## LaSi2 in P6/mmm
DFT-r2SCAN results
r2SCAN square-wire resistivity ρ (w = 8 nm, T = 300 K): 33.0 micro-ohm cm

## Ti4GeB4N in P-6m2
DFT-r2SCAN results
r2SCAN square-wire resistivity ρ (w = 8 nm, T = 300 K): 79.9 micro-ohm cm

## Pt2MoO4 in C2/c
DFT-r2SCAN results
r2SCAN square-wire resistivity ρ (w = 8 nm, T = 300 K): 13.5 micro-ohm cm

## Na3NdAs in P4/nmm
DFT-r2SCAN results
r2SCAN square-wire resistivity ρ (w = 8 nm, T = 300 K): 40.8 micro-ohm cm

## ZnTi4B6 in Cmmm, no. 65
DFT-r2SCAN results
r2SCAN square-wire resistivity ρ (w = 8 nm, T = 300 K): 35.4 micro-ohm cm

## Au3Ag2Rb in Cmmm, no. 65
DFT-r2SCAN results
r2SCAN square-wire resistivity ρ (w = 8 nm, T = 300 K): 18.8 micro-ohm cm

## Cu2MgGe in Cmcm, no. 63
DFT-r2SCAN results
r2SCAN square-wire resistivity ρ (w = 8 nm, T = 300 K): 12.8 micro-ohm cm

## Al3MgDy4B16 in Pmm2, no. 25
DFT-r2SCAN results
r2SCAN square-wire resistivity ρ (w = 8 nm, T = 300 K): 16.1 micro-ohm cm

## La6YCd in R32
DFT-r2SCAN results
r2SCAN square-wire resistivity ρ (w = 8 nm, T = 300 K): 308.2 micro-ohm cm

## PbMg2N in R-3m, no. 166
DFT-r2SCAN results
r2SCAN square-wire resistivity ρ (w = 8 nm, T = 300 K): 27.5 micro-ohm cm

## Be5Ni3Co in I4mm, no. 107
DFT-r2SCAN results
r2SCAN square-wire resistivity ρ (w = 8 nm, T = 300 K): 23.4 micro-ohm cm

## W2PbO6 in Fm-3m, no. 225
DFT-r2SCAN results
r2SCAN square-wire resistivity ρ (w = 8 nm, T = 300 K): 18.1 micro-ohm cm

## Mo5Nb6Hf in P4/mmm, no. 123
DFT-r2SCAN results
r2SCAN square-wire resistivity ρ (w = 8 nm, T = 300 K): 25.3 micro-ohm cm

## Zr2B2N in P-6m2, no. 187
DFT-r2SCAN results
r2SCAN square-wire resistivity ρ (w = 8 nm, T = 300 K): 39.5 micro-ohm cm

## Al8Ni6MgTb2Si in Cmmm, no. 65
DFT-r2SCAN results
r2SCAN square-wire resistivity ρ (w = 8 nm, T = 300 K): 13.1 micro-ohm cm

## Ti4HfB4C3 in P-3m1, no. 164
DFT-r2SCAN results
r2SCAN square-wire resistivity ρ (w = 8 nm, T = 300 K): 38.0 micro-ohm cm